Computed values

compound & system & method & remark & Ru-C distance in the transition state (breaking bond) [Å] & magnitude of the transition state's imaginary frequency (rigid slab) [cm-1] & net Bader charge on the adsorbate in the transition state [e] & zero-point correction to the forward barrier [eV] \\
\hline
reaction Ru(cyclo[C(C(CH3)2)CHCHC(CH3)CHCH])(chd)* → Ru(chd)* + cyclo[C(C(CH3)2)CHCHC(CH3)CHCH]* on Ru(10-11) & chd: 1,3-cyclohexadiene & rev-vdW-DF2 & close to its periodic image, so may depend on the cell's size & 3.10 & 90 & -0.44 & 0.13 \\